The recoil ejection of HfCl from the surface of amorphous HfO2 with 6.7 OH per nm², then modified (added HCl: 0.8 per nm²) (centre-of-mass kick of 20.41 eV on HfCl along the outward normal, anchored by 6 Hf-O bonds, Hf 3.26 Å under the highest atom, 1.19 nm² cell, 0 K, one trajectory, fragment defined as the kicked atoms plus attached ligands, excluding any that came off) was studied in r2SCAN molecular dynamics (remark: may be off, as the trajectory didn't conserve energy well; a learned potential made the glass), where its kinetic energy of the departing fragment along the normal (at 328.33 fs) equals 1.10 eV.